DFT results

Tl3TiOF5 [No. 1], Sb substituting for Ti, 1-in-4 replacement / PBE0 / computed widest gap near the Fermi level: 1.946 eV / computed gap between filled and empty levels: 1.871 eV / net spin moment of the cell: 1 μB / largest spin moment on one atom: 0.176 μB
Ca3Sn [P63/m], neutral Ca interstitial, 24-atom cell, Ca-rich / r2SCAN+D3(BJ)-ATM+SOC (remark: doubtful: it includes the strain energy of another functional's geometry) / defect formation energy: 3.20 eV
Ag5Sn, (010) surface slab, thickness ≈ 9 Å, indexed as {110} in the underlying cubic cell, In substituted for the outermost Ag / HISS / work function: 3.94 eV
FrCuO [No. 63], F substituting for O, F doping level: 12.5% / DFT-r2SCAN (remark: doubtful) / net spin moment of the cell: 0.259 μB / largest spin moment on one atom: 0.034 μB
LiLa2FeO6 [No. 148] / PBE0 (remark: not the ground state) / computed widest gap near the Fermi level: 3.397 eV / computed gap between filled and empty levels: 3.397 eV / largest spin moment on one atom: 2.707 μB
RhCoNi4Al6 [No. 25], neutral Ni monovacancy (site 4 of 4), 24-site supercell / DFT-HSE06 (remark: doubtful) / net spin moment of the cell: 4.247 μB
tavorite-type HFeSO5 / B1WC (remark: not the ground state) / computed widest gap near the Fermi level: 2.181 eV / computed gap between filled and empty levels: 2.181 eV / largest spin moment on one atom: 4.240 μB; vs measured: HFeSO5 (Pnma): ordered moment = 4.55 μB (for Fe, 4.2 K, neutron powder diffraction)
La2Ir2Pt2P3 [No. 119], Se substituting for P (5-fold site), 1-in-12 replacement / DFT-PBEsol (remark: doubtful: it relaxed to a cell whose proportions differ from the given one's by over 8%) / substitution energy: 1.34 eV
HfRu6Zn [P-6m2] / MACE-MPA-0 (machine-learned potential) / volume: 14.9 Å³/atom
Sr3Mg4La [No. 123] / DFT-r2SCAN / lattice constant a: 4.137 Å / lattice constant c: 16.55 Å / density: 2.925 g/cm³ / mean distance to the nearest neighbour: 3.553 Å / mean distance from Mg to its 8 nearest neighbours: 3.585 Å
(1 0 0)-oriented BeHg3S4 surface [No. 121], thickness t = 8.4 Å / DFT-r2SCAN / ionization energy: 6.45 eV
Cd6SnO8 [No. 225], neutral H interstitial, 30-atom cell, chemical potentials of the pure elements / DFT (LDA) (remark: doubtful) / defect formation energy: -0.41 eV
(0 1 0)-oriented Cu2SnS3 surface [No. 43], thickness t = 17.1 Å / DFT-r2SCAN / surface energy: 0.50 J/m2
BaAuSbSe3 [P21/m], (010) surface, 4.1 Å film / r2SCAN+SOC / computed smallest direct gap: 0.583 eV
Ta5TiC5Si [No. 8] / PET-MAD-S 1.6 (machine-learned potential) / energy of formation: -0.60 eV/atom
(11-20)-oriented AgZnGa surface [No. 156], thickness t = 8.8 Å / r2SCAN+D3(BJ)-ATM / work function: 4.35 eV